BiAlO3(11-20) deposited on AlP(110); r2SCAN+rVV10 with HSE06 band edges; valence offset (film less substrate) -1.78 eV
Ni-for-Ti substitution at the TiSi2(311)/Si(111) interface, TiSi2 in the C54 phase, 1.3×10¹⁴ per cm²; HSE (remark: another sort of site lies lower; the contact is strongly strained; an idealized interface; the same calculation in r2SCAN failed its lab check); segregation energy (from the interior of C54-TiSi2) -1.51 eV
crystalline NbPt on amorphous Al2O3, interfacial oxygen 4.5 nm⁻²; r²SCAN (remark: a learned potential made the glass; this method failed its lab check); effective work function 4.702 eV
Si-for-Ga substitution at the Pd/GaAs interface, Pd(001) on GaAs(001), 0.78×10¹⁴ per cm²; r²SCAN (remark: the reference site may not be converged; an idealized interface; this method failed its lab check on Si and Ge); segregation energy (from the interior of GaAs) -1.53 eV
P6/mmm ScB2(11-20) on Fm-3m YN(100); r2SCAN+rVV10; shortest distance across 2.27 Å; interface dipole 0.73 eV
Ni2Si(100)/CaF2(111) interface; r2SCAN+rVV10 with HSE06 band edges (remark: this method failed a lab check: a barrier's change between two metals on one substrate); electron barrier 3.09 eV; hole barrier 6.40 eV
TiB2/4H-SiC(0001) stack; r²SCAN; interface energy 1.46 J/m²
Ru3Ni on amorphous HfO2; r2SCAN with HSE06 band edges (remark: a learned potential made the glass; doubtful); hole barrier 3.476 eV
WSeTe/PtSTe vdW heterojunction; r2SCAN+rVV10 with HSE06 band edges (remark: this method failed a lab check: barrier for holes); hole barrier from the lower sheet into the upper -0.235 eV
Pd2B(010)/YF3(111) interface; r2SCAN+rVV10 with HSE06 band edges (remark: this method failed a lab check: a barrier's change between two metals on one substrate); electron barrier 4.19 eV; hole barrier 6.12 eV
RuO2(110) contact to ML Bi2Se3; r2SCAN+rVV10 with HSE06 band edges (remark: this method failed a lab check: a barrier's change between two contacts, against spectra); hole barrier 0.982 eV
amorphous Si0.8Ga0.2O1.9/InAs interface; r2SCAN with hybrid band edges (remark: a learned potential made the glass; this method failed its lab check); electron barrier 4.31 eV; hole barrier 3.673 eV